[transition-state theory on r2SCAN+rVV10 (no better than guessing on published processes)] clean TiN(100) vs. a-SiO2 with 4.1 OH/nm², initial uptake of HfCl4 after the inhibitor acetylacetone (enol) (100 Pa; a full layer wherever it stays), precursor supplied at 10 Pa (remark: this method missed its lab check on sticking probabilities; first steps on ideal surfaces, not a film's selectivity; one patch of a glass that a learned potential made; the limits are for a further step that takes 1 s or no time; the slab has a lower form; this approach missed its lab check on selectivity; uptake on TiN(100) is rough): lower limit of log10 of the uptake rate on TiN(100) over that on SiO2 (150 °C) = -17.8, lower limit of log10 of the uptake rate on TiN(100) over that on SiO2 (250 °C) = -17.7, lower limit of log10 of the uptake rate on TiN(100) over that on SiO2 (350 °C) = -17.5, upper limit of log10 of the uptake rate on TiN(100) over that on SiO2 (150 °C) = -8.7, upper limit of log10 of the uptake rate on TiN(100) over that on SiO2 (250 °C) = -8.0, upper limit of log10 of the uptake rate on TiN(100) over that on SiO2 (350 °C) = -7.5